Mg3AlB8 (#191), neutral B antisite on the Al site, periodic cell with 48 atoms
functional: optB88-vdW
mean density of states in a window of roughly ±0.4 eV centred on EF: 0.200 states/eV per atom

tistarite (Ti2O3), F-on-O substitution, 16.7% F doping
functional: rev-vdW-DF2
mean density of states in a window of roughly ±0.4 eV centred on EF: 0.425 states/eV per atom

Ruddlesden–Popper Sr3Ti2O7 (I4/mmm), Ag substituting for Ti, 10% Ag
functional: GGA-PBEsol
remark: doubtful
M_tot per cell: 1 Bohr magnetons

K2PdO2 (#36), neutral Li interstitial, periodic cell with 30 atoms
functional: DD-r²SCANH
calculated occupied-unoccupied gap: 2.766 eV
M_tot per cell: 1 Bohr magnetons
largest on-site spin moment: 0.760 Bohr magnetons

L10 VIr (#123), Rh-on-Ir substitution, substituted fraction x = 1/16
functional: r2SCAN meta-GGA
remark: doubtful: the cell, or its vacuum, may be too small for this result
average nearest-neighbor distance at the 12-coordinate dopant site: 2.696 Å

(010)-oriented MgCdZnSe3 surface (#44), slab thickness = 6.2 Å
functional: HISS
calculated band-gap energy: 3.13 eV

Sr4Mg2BiP3 (#8)
functional: PBEsol+D3(BJ)
remark: doubtful: it includes the strain energy of another functional's geometry
ΔH_mix relative to Sr2MgBi2 (Cmc21) and Sr2MgP2 (Cmc21): 18.67 meV per atom

MgZrGe2O7 (C2), neutral O vacancy (site 3 of 4), 33-atom cell, from the pure elements
functional: DFT-LDA
remark: doubtful: it includes the strain energy of another functional's geometry
defect formation enthalpy ΔHf: 3.60 eV